Simulation summary

r²SCAN+rVV10 gives the etch step (*Si)GeF3 + F2(g) → *SiF + GeF4(g) (F2 breaking the last Ge-Si back bond; once the site has reacted with 2 F2; Ge in place of the reacting Si atom) on Si(100)-(2×1), with one F on each dimer atom (1.18 nm² cell) (remark: not checked against measurements) an adsorption energy before reaction (negative if bound) of -0.13 eV and an energy change of reaction, separated reactants to products after desorption of -6.17 eV. r²SCAN+rVV10 gives the etch step (*O)2SnF2 + HF(g) → (*O)SnF3···*OH (HF adding across the Sn-O back bond; once the site has reacted with 1 HF; Sn in place of the reacting Si atom; the site also has a dative bond to *OH) on OH-terminated SiO2(101) (α-cristobalite, single silanols, 4.9 OH nm⁻²) (computational cell spanning 1.63 nm² in the surface plane) (remark: not checked against measurements) a reactant adsorption energy (negative if bound) of -0.66 eV, a ΔE (separated reactants → product) of -0.81 eV and an E(product) − E(separated reactants) at the best site found of -0.91 eV.